Calculated properties

With r²SCAN, from the Fermi surface, we obtain for ordered Hf₀.₇₅Zr₀.₂₅Ni (Pmm2, #25) a ⟨ωp⟩ of 3.65 eV.
Calculations on Co4Ni5Al (Cmmm) with r²SCAN, from the Fermi surface yield a ⟨ωp⟩ of 4.78 eV.
Calculations on Ta₃WCo₈BeGa₃ (Pm-3m, #221) with r²SCAN, from the Fermi surface yield a ⟨ωp⟩ of 3.03 eV.
Calculations on ScNi (Pm-3m) with r²SCAN, from the Fermi surface yield a ⟨ωp⟩ of 6.58 eV.
Calculations on MnNi₂ (I4₁/amd, #141) with r²SCAN, from the Fermi surface yield a ⟨ωp⟩ of 5.14 eV.
Calculations on HfIr₃ (P6₃/mmc, #194) with r²SCAN, from the Fermi surface yield a ⟨ωp⟩ of 4.67 eV.
Calculations on Ta3NbNi2 (Cmmm) with r²SCAN, from the Fermi surface yield a ⟨ωp⟩ of 3.55 eV.
With r²SCAN, from the Fermi surface, we obtain for B33 ZrNi (Cmcm) a ⟨ωp⟩ of 3.69 eV.
With r²SCAN, from the Fermi surface, we obtain for Th₄TiN₅ (Immm, #71) a ⟨ωp⟩ of 3.53 eV.
With r²SCAN, from the Fermi surface, we obtain for ordered W₀.₇₅Mo₀.₂₅Al₂ (C222, #21) a ⟨ωp⟩ of 3.42 eV.
With r²SCAN, from the Fermi surface, we obtain for Co₂OsAl₃ (P-3m1, #164) a ⟨ωp⟩ of 4.28 eV.
With r²SCAN+rVV10, from the Fermi surface, we obtain for Tb₅Ag₂Sb (I4/mcm, #140) a ⟨ωp⟩ of 2.24 eV.
Calculations on ScHf3Ni12 (Im-3m) with r²SCAN, from the Fermi surface yield a ⟨ωp⟩ of 3.15 eV.
Calculations on LaIr5 (Imma) with r²SCAN, from the Fermi surface yield a ⟨ωp⟩ of 2.69 eV.
With r²SCAN, from the Fermi surface, we obtain for Zr5TaNi6 (Amm2) a ⟨ωp⟩ of 2.85 eV.
With r²SCAN, from the Fermi surface, we obtain for HfFeAl (Cmcm, #63) a ⟨ωp⟩ of 2.01 eV.
Calculations on HfNi₄Zn (F-43m, #216) with r²SCAN, from the Fermi surface yield a ⟨ωp⟩ of 3.52 eV.
Calculations on Co₃Be₂Al (P-3m1, #164) with r²SCAN, from the Fermi surface yield a ⟨ωp⟩ of 5.53 eV.
Calculations on LuHfCuAl₃ (R3m, #160) with r²SCAN, from the Fermi surface yield a ⟨ωp⟩ of 4.22 eV.
Calculations on TiTaAl2 (Pmmn) with r²SCAN, from the Fermi surface yield a ⟨ωp⟩ of 3.96 eV.
With r²SCAN, from the Fermi surface, we obtain for L12 uranium trialuminide a ⟨ωp⟩ of 4.83 eV.
Calculations on MoRe₇Al₄ (Cm, #8) with r²SCAN, from the Fermi surface yield a ⟨ωp⟩ of 4.37 eV.
With r²SCAN, from the Fermi surface, we obtain for VRu5Ir2 (Amm2) a ⟨ωp⟩ of 5.30 eV.